At the PBEsol level, a neutral vacant N site (site 4 of 4) in Ge2SiN4 (Cc) (28-atom host supercell) (remark: doubtful: the cell isn't fully relaxed) shows a net spin moment of the cell of 0.470 μB and a largest spin moment on one atom of 0.039 μB.

According to r2SCAN, a neutral vacant Ge site (site 1 of 5) in ordered Sn0.5Ge2.5N4 (Pm) (28-atom host supercell) has a net spin moment of the cell of 4 μB and a largest spin moment on one atom of 0.726 μB.

At the r2SCAN level, a neutral vacant H site in α-MgH2 (P42/mnm) (48-atom host supercell) shows a net spin moment of the cell of 1 μB and a largest spin moment on one atom of 0.017 μB.

According to PBE+U, Fe substituting for Zr in cubic BaZrO3 (Pm-3m) (25% Fe) has a net spin moment of the cell of 4 μB and a largest spin moment on one atom of 3.950 μB.

At the PBE level, a vanadium atom occupying a Ti lattice site in ilmenite-type MgTiO3 (on 1 of 8 sublattice sites) shows a net spin moment of the cell of 1 μB and a largest spin moment on one atom of 0.707 μB.

According to PBE, a Li atom occupying a Zn lattice site (site 2 of 5) in ordered ZnS0.8Se0.2 (R3m) (with 5% lithium) (remark: doubtful: the moment doesn't fit the electron count, so bands are partly filled on this k-mesh) has a net spin moment of the cell of 0.556 μB and a largest spin moment on one atom of 0.077 μB.

At the r2SCAN+rVV10 level, Ga substituting for Zn (site 1 of 2) in 4H-ZnS (P63mc) (1 in 16) (remark: doubtful: the moment doesn't fit the electron count, so bands are partly filled on this k-mesh) shows a net spin moment of the cell of 0.674 μB and a largest spin moment on one atom of 0.154 μB.

At the PBE level, a Pt atom occupying a Li lattice site in Li2PNO6 (R32) (with 25% platinum) shows a net spin moment of the cell of 1.08 μB and a largest spin moment on one atom of 0.808 μB.